Fe9Co2Ni (No. 123)
functional: PBEsol+DMFT
largest lasting moment of a d shell in the paramagnet: 2.038 μB
largest instantaneous moment of a d shell: 2.465 μB

MnPd5 (No. 38), ε_[100] = -1.5%, uniaxial
functional: PBEsol
calculated band gap: 0.00 eV

PdAg2Sn4 (C2/m)
functional: r2SCAN+rVV10
volume: 22.0 Å³ per atom

PbCoC2O6 (No. 166)
functional: SevenNet-l3i5 (machine-learned potential)
remark: without LO-TO splitting
highest zone-center phonon: 1353 cm⁻¹

cubic perovskite sodium tantalate
functional: PET-OMat-S (machine-learned potential)
shear modulus (Hill average): 109.1 GPa
Young's modulus (Hill average): 275.5 GPa
elastic constant C11: 435.6 GPa
elastic constant C12: 71.68 GPa
elastic constant C44: 76.51 GPa
Poisson's ratio (Hill average): 0.262

MgCo2Ge (P4/mmm)
functional: mBEEF
volume: 11.9 Å³ per atom

Cs2InBr5 (No. 123)
functional: LDA
electron effective mass: 0.67 electron masses

MnNiSn (P63/mmc)
functional: r2SCAN-L
density of states within about 0.2 eV of the Fermi level: 0.600 states/eV per atom
spin polarisation near the Fermi level: -38.42 %
largest spin moment on one atom: 3.401 μB